1. AlNb4 in I4/mmm, (1 1 0) surface plane: r2SCAN meta-GGA work function Φ 4.6 eV
2. ω-titanium, (10-11) surface plane: r2SCAN meta-GGA work function Φ 4.0 eV [observed: Ti (P63/mmc): work function 4.33 eV (approximate)]
3. cubic Laves phase Co2Lu in Fd-3m, (1 1 1) surface plane: r2SCAN meta-GGA work function Φ 2.8 eV
4. ZrCu2Cd in Fm-3m, (110) surface: r2SCAN meta-GGA work function Φ 4.1 eV
5. BeMo in Cmcm, (0 2 1) surface plane: r2SCAN meta-GGA work function Φ 4.7 eV
6. YWC2 in Pnma, (101) surface: r2SCAN meta-GGA work function Φ 2.7 eV
7. CdZr3 in Pm-3m, (1 1 1) surface plane: r2SCAN meta-GGA work function Φ 4.0 eV
8. ZnNb in P4/mmm, (1 1 0) surface plane: r2SCAN meta-GGA work function Φ 4.1 eV
9. La3Sb in Pm-3m, (1 1 1) surface plane: r2SCAN meta-GGA work function Φ 2.9 eV
10. γ2′-CdAu, (1 0 0) surface plane: r2SCAN meta-GGA work function Φ 4.6 eV
11. PdY2Si3 in P6/mmm, (20-21) surface plane: r2SCAN meta-GGA work function Φ 3.8 eV